Formula; Symmetry; System; Method; Remark; Result
reaction Ir(PF3)* → Ir* + PF3* on Si-terminated IrSi(011) (axes b < a < c) precovered with 10.2 P per nm²; -; supercell area of 1.57 nm²; r2SCAN+rVV10//rev-vdW-DF2; "the same calculation in rev-vdW-DF2 missed its lab check on clean surfaces' barriers; the surface itself rearranges; the layer rearranges into a higher form than its reference, and a lower one may exist; an adsorbed state may be short-lived"; reverse barrier height, E_b,rev, from products at infinite separation on the surface 0.55 eV
a single Co adatom on Mo(110) with Sb in a quarter of its top layer; -; -; r2SCAN+rVV10; "this method missed its lab check on metal adatoms; functionals disagree on its spin; the added element's arrangement is assumed; one such structure, met by chance"; adsorption energy referenced to the free atom, for the incorporated or reconstructed state -5.222 eV
α-aluminum(III) oxide; -; nearest-neighbor H_{i}–La_{Al} pair, charge 0, spin 1/2, about C1 symmetry, nucleus: La with 9 O at 2.14 to 2.89 Å and 1 H at 2.82 Å, part of the defect, 2.82 Å from the atom with the most spin; r2SCAN on HSE06 geometries; this charge is never the stable one; ∫(ρ↑ − ρ↓) dV over the atom's Voronoi cell -0.003 electrons
gas-phase proton-transfer reaction Nb(NH2)2F3 + NH3 → Nb(NH2)3F2 + HF; -; -; r2SCAN-D4//ωB97X-D3(BJ); the same calculation in ωB97M-V missed its lab check on transition metals' reaction enthalpies; ΔH_rxn at 298 K 92.1 kJ mol⁻¹
amorphous In-Ga-Zn oxide (In:Ga:Zn = 1:4:1); -; O atom (bonded to 3 Ga at 1.85 to 1.88 Å), defect-free, quenched sample 4; DFT-r2SCAN; "such values missed their lab check; a learned potential made the glass"; "¹⁷O quadrupolar coupling constant C_Q 5.80 MHz; quadrupolar asymmetry 0.10"
SnSSe (Se-Sn-S from the bottom) on ZrS2 bilayer sliding from AbC AcB to AbC BaC stacking; -; anion positions in capital letters, lowest plane first, strained to remove the lattice mismatch; rev-vdW-DF2; "not checked against measurements; sensitive to the choice of valence shells"; "work of separation of the AbC AcB stacked bilayer 18.49 meV/Å²; sliding energy barrier from AbC AcB stacking 22.02 meV per unit cell; areal sliding energy barrier out of AbC AcB stacking 1.851 meV/Å²; sliding energy barrier from AbC BaC stacking 5.31 meV per unit cell; ideal interlayer shear strength for sliding from AbC AcB stacking 369 MPa"
monoclinic hafnium(IV) oxide; No. 14; nearest-neighbor Li_{i}–Ti_{Hf} pair, total magnetic moment 0 μB for q = +1 and 1 μB for q = 0; DFT-HSE06; -; "(0/+1) level relative to the valence band maximum 3.36 eV; (0/+1) level's depth below the conduction band minimum 2.36 eV"
reaction Hf(N(CH3)2)3(NH3)(Cp)* → Hf(N(CH3)2)3(Cp)* + NH3* on Hf/N-terminated HfN(100); -; -; r2SCAN+rVV10//rev-vdW-DF2; the same calculation in rev-vdW-DF2 missed its lab check; reaction barrier measured from the adsorbed reactant 0.18 eV
amorphous multicomponent oxide with In, Ga and Zn cations in a mole ratio of 2:3:1; -; O atom (bonded to 1 In and 2 Ga at 1.84 to 2.10 Å) (the lower in coupling of 2 such), melt-quench model no. 4, without defects; HSE06 on r2SCAN geometries; "such values missed their lab check; a learned potential made the glass; the sign means little, as η is near 1"; ¹⁷O quadrupolar coupling constant C_Q -5.19 MHz
oxygen vacancy with incorporated hydrogen near the interface between amorphous HfO2 and the amorphous InGaZnO4 beneath it; -; 2.0 Å from interface 2 on the amorphous InGaZnO4 side; TASK; "one site in one model; the glass itself may hold the carrier; the passivant doesn't stay bonded at the defect; includes a wider rearrangement of the stack; its depth differs with its charge; the same calculation in HSE06 missed its lab check"; E_t − E_v (+3/+1), a-InGaZnO4 2.05 eV
indium zinc oxide (amorphous, 1 In per 2 Zn); -; Zn atom (bonded to 4 O at 1.95 to 2.02 Å), melt-quench model no. 4, without defects; HSE06 on r2SCAN geometries; "such values missed their lab check; a learned potential made the glass"; ⁶⁷Zn quadrupole coupling C_Q (eQV_zz/h) -12.0 MHz
Ir50Ti50 (amorphous); -; amorphized by a melt-quench cycle; r2SCAN on PBEsol geometries; a learned potential made the glass; density of states at the Fermi level 0.70 states/(eV atom)
IGZO; No. 160; Ge_{In}, ordered model, q = +1, n_def = 1×10²⁰ cm⁻³, without phonon-carrier scattering; r2SCAN + T-matrix and Boltzmann transport; "this method missed its lab check on dopants that give free carriers; the defect's scattering is probably a little low; the real, disordered material conducts heat much less well"; ⟨τ_ph-def⁻¹⟩ at 0.5 THz (IFC perturbation only) 0.0049 ns⁻¹
decomposition of surface-bound Ni(CH2CHCH2) to Ni* and CH2CHCH2* on Al-terminated NiAl (100); -; -; rev-vdW-DF2; this method puts whole depositions too far uphill; reaction energy with each species adsorbed separately -0.05 eV
C diffusion along the Σ13 (31-40)[0001] symmetric tilt grain boundary in hcp Ru; -; -; DFT-PBEsol; the same calculation in r2SCAN missed its lab check; "energy difference between substitutional C and the most stable state of C there 1.06 eV; relative energy of interstitial C, referenced to the most stable C state there 0.00 eV"
wurtzite AlN with 12.5% Be and 12.5% Hf on the cation sublattice; -; zero pressure, single Al36Be6Hf6N48 SQS realization, uniform (no nucleation or domain walls) switching through the layered hexagonal structure; r2SCAN+rVV10; "this method missed its lab check; real films switch at far lower fields"; "E_c,int from the path's maximum slope, forward direction 19.8 MV/cm; backward-switching intrinsic E_c, from the steepest gradient of the energy–polarization path 20.5 MV/cm"